r2SCAN gives a Ga atom (bonded to 5 O; 3.97 Å from the defect) at interstitial H (charge -1; as a hydroxyl; nearest metals Zn at 2.4 Å, Ga at 2.5 Å, In at 2.6 Å, Zn at 2.7 Å and Zn at 2.7 Å) in amorphous mixed oxide of indium, gallium and zinc in the atomic proportions 1:4:1 (remark: not checked against measurements; a learned potential made the glass; it may ionize in a larger cell; metals trap two of the electrons, and in HSE06 such forms are almost never as stable as charge +1; without the cell's charged background, about 0.2 eV higher per unit of positive charge; with the core hole its sign may differ) an initial-state Ga 1s binding energy relative to the average for gallium in the defect-free film of -0.05 eV and a ΔE_B(Ga 1s, initial state) with respect to the same site in the defect-free cell of -0.13 eV.

HISS gives a Si dangling bond (backed by two Si and one Ge, a centre of the Pb family) with added OH near the interface of SiO2/Si0.75Ge0.25(001) interface with the Si0.75Ge0.25 strained to Si (in the Si0.75Ge0.25, 0.9 Å away from interface 1) (remark: one site in one model; the site was built around H, so may be tight; a lower structure may be missing; includes a wider rearrangement of the stack; not checked against measurements) a passivation reaction energy (negative if exothermic) exchanging atoms with O2 molecules and H2 molecules at a Fermi level at mid-gap of Si0.75Ge0.25 of -4.82 eV and a passivation ΔE (exothermic negative) for reaction with H2O giving off 1/2 H2, Fermi level at gap center of Si0.75Ge0.25 of -2.06 eV.

r2SCAN predicts that the substitutional-interstitial Ta-H pair (Ta on the Mo site) in Mo (space group Im-3m) (108-site cell, d_pair = 1.90 Å, 2 host neighbors in common, CN(H–Mo) = 3) has a relaxation volume difference ΔΩ_rel (pair minus sum of isolated defects) of 0.0 Å3, a max. displacement of a matrix atom of 0.09 Å, a Bader charge on Ta of 0.68 e, a minimum Ta-Mo distance of 2.73 Å, a distance of the tantalum atom from its nominal lattice position of 0.05 Å and a Bader charge on H of -0.56 e.

r2SCAN + T-matrix and Boltzmann transport predicts that gold in an interstitial position in zinc-blende GeSi (space group F-43m) (ordered approximant, net defect charge +1 e, e-ph scattering omitted) (remark: this method missed its lab check on dopants that give free carriers; may not be converged in the phonon mesh; rough, as it's largely extrapolated to long waves; the real, disordered material conducts heat much less well; rough, as an atom is too loosely held to be harmonic) has a lattice thermal conductivity κ_L (300 K, 1e21 defects/cm³) of 8.69 W m⁻¹ K⁻¹.

r2SCAN+rVV10//rev-vdW-DF2 gives the O-transfer step from adsorbed CCHCHCO to the Pt(111) surface, CCHCHCO* → CCHCHC* + O* (remark: not checked against measurements) a reaction energy relative to isolated adsorbed species, without coadsorbate interactions of 0.42 eV.

r2SCAN on r2SCAN+rVV10 geometries predicts that intact adsorbed (3-dimethylaminopropyl)dimethylindium on amorphous InGaZnO4 with 6.9 OH per nm² (coverage 0.86 per nm²) (remark: one small patch, and a learned potential made the glass; the surface is metastable, as it has a lower form; partly dissociated, with a bond stretched by over 18%; a bond of the surface opens) has a ΔE_vac relative to the adsorbate-free surface of 0.04 eV.

PBEsol on r2SCAN+rVV10 geometries predicts that a slab model of the orthorhombic Pca21 HfO2 (100) surface (free-standing, 6 cation layers) (P ∥ c, 2 H2O(ads) per face, 25 Å² cell) (remark: the same calculation in r2SCAN+rVV10 missed its lab check; the bare film is only metastable) has a reaction energy per H2O taken up by the bare film (negative if exothermic) of -1.426 eV.

PBEsol on HSE06 geometries predicts that tin incorporated on the lanthanum sublattice in hexagonal La2O3 (space group P-3m1) (charge 0, spin 1/2, about C3v symmetry, nucleus: La with 7 O at 2.35 to 2.71 Å, 3.63 Å from the atom with the most spin, mean of 3 alike) (remark: this charge is never the stable one) has a spin density integrated over the atom's Voronoi cell of 0.004 electrons.

r2SCAN on HSE06 geometries predicts that a complex of substitutional silicon and substitutional sulfur in α-Ge (at the measured lattice, charge +1, spin 1/2, about Cs symmetry, nucleus: Ge with 3 Ge at 2.42 Å, with the most spin) has a spin density integrated over the atom's Voronoi cell of 0.472 electrons.

rev-vdW-DF2 gives the band of the Si-O stretch of OH bonded to Si (3 modes per cell) at the reacting site before the step O-H* + HfCl4 → O-HfCl3* + HCl on β-Si3N4(0001) surface terminated with 6.0 OH and 6.0 NH per nm² (A_cell = 1.5 nm²) (remark: not checked against measurements) an I_IR per cell (E ⊥ surface) of 96 km/mol.

PBEsol predicts that P/1T-ZrS2 monolayer (single adatom) (remark: not checked against measurements) has an E_ads (vs. isolated atom, negative = bound) of -2.206 eV.

r2SCAN predicts that the 10 O atoms (those within 4 Å of the defect) at an O vacancy holding one H (charge -1; as H on metal; the missing O was bonded to 1 In and 2 Zn; nearest metals Zn at 1.8 Å, In at 2.4 Å, Zn at 2.4 Å, In at 3.4 Å and Zn at 3.7 Å) in amorphous ternary oxide containing indium and zinc in a mole ratio of 1 to 1 (remark: not checked against measurements; a learned potential made the glass; it may ionize in a larger cell; metals trap two of the electrons, and in HSE06 such forms are almost never as stable as charge +1; without the cell's charged background, about 0.2 eV higher per unit of positive charge) has an average initial-state O 1s core-level binding energy shift relative to the same atoms in the defect-free structure of -0.03 eV.